compound	space group	theory	remark	energy of mixing from WO3 and WS3 in the P6/mmm structure [meV/atom]
O1 S2 W1	P6/mmm	LDA	doubtful: the cell and its end members may not have kept one structure	-2.123